ordered In$_{0.5}$Al$_{0.5}$N (P3m1, trigonal), +1.6% axial strain in the [1$\bar{1}$00] direction by r²SCAN -> energy relative to the unstrained cell 2.305 meV/atom, uniaxial stress, positive in tension 3.538 GPa
ThCdNAs (R$\bar{3}$m, rhombohedral), +1.5% axial strain in the [11$\bar{2}$0] direction by r²SCAN+rVV10 -> energy relative to the unstrained cell 1.816 meV/atom, uniaxial stress, positive in tension 1.873 GPa